* Co₂Ni₃Cu₂ (R3m), (0001) plane strained biaxially by -3%: PBE net moment 0.70 μB per atom
* FeAl (Pm-3m): PBEsol net moment 0.36 μB per atom